Simulation summary

Compound & System & Functional & Remark & E$_B$(W 4f7/2) (E$_F$ = 0, calibrated to one experimental line) [eV] & Tungsten 4f7/2 core-electron binding energy shift (ΔCEBE) from the same level in the substrate [eV] & Initial-state contribution to the W 4f7/2 core-level shift relative to the substrate peak [eV] & Core-hole screening contribution to the W 4f7/2 BE shift relative to the substrate signal [eV] \\
\hline
bare W(110) surface & surface W atom (bonded to 10 W, and to O of the adsorbate; 0.1 Å above the adsorbate-free surface's top heavy atom; one of 3 alike) beside reacted NO (split into N (on W) and O (on W)), at a coverage of 0.88/nm² & r²SCAN ΔSCF on r²SCAN+rVV10 geometries & its lab check passed, but had no case like this; other products may be lower & 31.53 & 0.14 & 0.28 & -0.14 \\